DFT results

| crystal | symmetry | case | theory | remark | result |
|---|---|---|---|---|---|
| direct dissociation of SiC* to adsorbed C and adsorbed Si over Mo(321) | - | - | r2SCAN+rVV10//rev-vdW-DF2 | not checked against measurements | reaction energy at infinite separation of the adsorbed species 0.04 eV |
| dried a-SiO2 with strained, exposed Si sites and 1.4 free OH/nm² | - | reaction MoCl5 → MoCl4* + Cl* at a full inhibitor layer of aniline (bound by aniline → C6H6N* + H*; 1.4 per nm²), less one molecule per cell,, 1.45 nm² periodic slab model | HSE06-D3(BJ)//r2SCAN+rVV10 | not checked against measurements; one patch of a glass that a learned potential made; the slab has a lower form | ΔE, separated reactants → adsorbed products -2.16 eV |
| reduced-density amorphous InGaZnO4 (ρ = 5.53 g cm⁻³) | - | O atom (neighbours Ga at 1.84 Å (which has 3 O), Zn at 1.95 Å (4 O), In at 2.16 Å (6 O); 3.06 Å from the defect) at an O vacancy (charge 0; the missing O was bonded to 1 In, 2 Ga and 1 Zn; nearest metals Ga at 1.7 Å, Zn at 1.8 Å, In at 2.4 Å, Ga at 2.5 Å and Ga at 3.4 Å) | r2SCAN ΔSCF | not checked against measurements; a learned potential made the glass | O 1s BE shift vs. mean O BE of the defect-free film -1.03 eV |
| bare TiN(100) surface | - | 1-hexyne adsorbed, 1.16 nm² periodic slab model | optB88-vdW//r2SCAN+rVV10 | not checked against measurements | molecular adsorption energy (negative if bound) -1.00 eV |
| gaseous GaCl(OEt)⁺ | - | cation of: chloro(ethoxo)gallium | ωB97M-V//ωB97X-D3(BJ) | - | ground-state multiplicity 1 |
| a-InGaZnO (In:Ga:Zn = 1:1:2) | - | O atom (bonded to 1 In, 1 Ga and 1 Zn at 1.82 to 2.21 Å), defect-free quenched configuration #6 | r2SCAN meta-GGA | such values missed their lab check; a learned potential made the glass | ¹⁷O quadrupolar coupling constant C_Q 5.00 MHz; quadrupole asymmetry parameter η 0.41 |
| α-tellurium(IV) oxide | P41212, tetragonal | Ru_Te | r2SCAN meta-GGA | this charge state isn't settled | closest ruthenium–oxygen distance, charge state -4 2.03 Å; Ru off-site displacement, q = -4 0.21 Å |
| fcc Ir(111) with an ordered adlayer of one O atom per primitive surface cell | - | primitive surface cell | LAK + Boltzmann transport | the same calculation in r2SCAN missed its lab check; the layer's order was imposed; the layer has no moiré or disorder to scatter from | 1 − p, with p the Fuchs specularity parameter (0 for specular reflection) 0.473; slope of film resistivity versus inverse thickness per surface, thick-film limit 2.80 μΩ cm nm |
| a-InGaZnO (In:Ga:Zn = 3:1:2) | - | 36 In atoms, defect-free quenched configuration #3 | r2SCAN meta-GGA | not checked against measurements; a learned potential made the glass | In 1s XPS binding energy shift from the all-In average (initial-state approximation, mean of the 17 sites coordinated to 5 O) 0.01 eV; In 1s XPS binding energy shift from the all-In average (initial-state approximation, mean of the 18 sites coordinated to 6 O) -0.02 eV |
| gaseous RuOF3 | - | 10 Pa in 100 Pa N2 | unimolecular rate theory on PBE0-D3(BJ) | the same calculation in ωB97M-V missed its lab check on main-group rates; a ground state's spin is unsure | log10(k_max / s⁻¹) for total one-step unimolecular decomposition at 100 °C, with k_max an upper bound -25.8; log10(k_max / s⁻¹) for total one-step unimolecular decomposition at 200 °C, with k_max an upper bound -17.3; log10(k_max / s⁻¹) for total one-step unimolecular decomposition at 300 °C, with k_max an upper bound -11.9; log10(k_max / s⁻¹) for total one-step unimolecular decomposition at 400 °C, with k_max an upper bound -8.3; T at which k_uni,max = 0.01 s⁻¹ (upper bound, all one-step unimolecular decomposition channels) 705 °C |
| orthorhombic Pca2₁ HfO2 | - | (001) epitaxial film, in-plane biaxial strain +2% | r2SCAN+rVV10 | - | average Bader charge of Hf 2.74 e; average Bader charge of O -1.37 e |
| one Bi atom on free-standing graphene with a 21.8° tilt boundary of pentagons and heptagons | - | - | RPBE on r2SCAN+rVV10 geometries | the same calculation in r2SCAN+rVV10 missed its lab check | E_sheet + E_free atom − E_sheet+atom at the most stable site -0.09 eV; energy at the penetration transition state, referenced to the free atom 9.75 eV; energy at the most stable site relative to an adatom on the pristine sheet -0.02 eV; ETS for penetration vs. adatom on the pristine sheet 9.64 eV |
| cubic gallium(III) antimonide | F-43m, cubic | shifted (110) APB, after in-plane rigid-body translation from the ideal configuration | r2SCAN meta-GGA | not checked against measurements | planar fault energy 551 mJ/m² |
| substitutional H at the O site in an amorphous HfO2 stack between TaN(001) electrodes with 4.8 extra O/nm² | - | interface 1, 1.9 Å from the electrode's outermost plane, site bonded to 2 Hf and 1 Ta, 8.0×10¹³ /cm² | r2SCAN meta-GGA | one site in one model; the defect moves or rebonds away from this site | Bader electron transfer from the defect to the electrode 0.63; shortest bond length of the H atom, to Ta 1.88 Å; net atomic charge of H from Bader analysis -0.53 e |
| atomic Cl adsorbed on Si-terminated C54-TiSi2(111) precovered with 8.8 Br per nm² | - | periodic surface cell of 1.36 square nanometres | rev-vdW-DF2 | the surface itself rearranges; an adsorbed state may be short-lived; the layer has a lower arrangement that the search missed; the search may have missed a lower arrangement of the layer; may include a further rebuilding of the surface; the layer is metastable | q_Bader(ads) -0.71 e; Δφ on adsorption 0.19 eV; highest unscaled harmonic adsorbate frequency ω_max 313 1/cm |
| cubic platinum | Fm-3m, cubic | Cu impurity on the (111) surface, vicinal (332) face without reconstruction, 12.8 Å terraces separated by close-packed B ledges (triangular microfacets), one Cu solute per 8.3 Å of ledge, replacing an outermost-layer Pt atom at the foot of the ledge | DFT (PBEsol) | converged only to about 0.04 eV | work function minus that of the bare surface -0.04 eV |